compound & space group & system & theory & Bader charge of Zr (ground state) [e] & change in the Bader charge of Zr (from the perfect crystal) [e] \\
\hline
monoclinic ZrO2 & P21/c & Cl on O's site next to La on Zr's site, charge +2, on the O site with 3 Zr at 2.05 to 2.16 Å, atom: Zr with 6 O at 2.01 to 2.22 Å and 1 Cl at 2.51 Å, 2.4 Å from the defect & r2SCAN & 2.59 & -0.07 \\